First-principles data

Crystal & Space group & System & Functional & Softest optical mode frequency at q = 0 (negative if unstable) [1/cm] \\
\hline
Si2Ti2V & P4/mbm & [110] axis strained by +1%, remaining dimensions unchanged & PBEsol & 139.2 \\
B8 aluminum arsenide & - & +1.2% biaxial strain parallel to (0001) & LDA & 162.2 \\
Cs2PbSSe3Zn2 & Cm & - & PET-OMat-S (machine-learned potential) & 35.37 \\
MgSeSn4Te4 & I4mm & - & PET-OMat-S (machine-learned potential) & -59.10 \\
BrISn & C2/m & - & r²SCAN+rVV10 & 27.17 \\
As2Ga5P2Sb & R3m & under 6 GPa & r²SCAN & 38.51 \\
AsKP2Zn4 & P4/mmm & fixed RbZn4P2As cell & r²SCAN & 48.66 \\
MgS3Se3Zn5 & P3m1 & - & MACE-MPA-0 (machine-learned potential) & 29.99 \\